NiAs-type TiAs, -0.8% biaxial strain in the (0001) plane / DFT-PBE (remark: without LO-TO splitting) / highest Γ-point phonon frequency: 266 cm⁻¹
In$_{2}$BAlSbAs$_{3}$ (space group Cm) / DFT-PBEsol / ρ: 5.248 g cm⁻³ / average distance from each atom to its closest neighbor: 2.365 Å / unit-cell parameter a: 13.83 Å / b: 4.034 Å / c-axis length: 7.062 Å / conventional-cell β: 99.50 deg
LaYAl$_{2}$O$_{6}$ (space group P4/mmm) / DFT-PBEsol (remark: without LO-TO splitting) / highest Γ-point phonon frequency: 802 cm⁻¹
Li$_{2}$SiO$_{3}$ (space group Cmc2$_{1}$) / rev-vdW-DF2 / m$_{h}$* (harmonic average over directions): 2.463 m0
SbInNi$_{2}$O$_{6}$ (space group R3), +3% biaxial strain in the (0001) plane, other dimensions held / DFT-PBEsol / average distance from each atom to its closest neighbor: 2.067 Å / d$_{min}$(In–first shell): 2.154 Å / first-shell In bond distance (max.): 2.305 Å
Sc$_{2}$In$_{3}$AlN$_{6}$ (space group Pmm2) / DFT-PBEsol / first-shell Sc bond distance (max.): 2.282 Å
CdPtCl6 (space group R-3m) / DFT (LDA) (remark: doubtful: it includes the strain energy of another functional's geometry) / formation enthalpy: -0.84 eV/atom
W2MoO9 (space group Cmmm), -4.5% biaxial strain in the (001) plane / DFT-PBEsol / first-shell W bond distance (max.): 1.911 Å / ε$_{zz}$ (z normal to the (001) plane): 0.514 %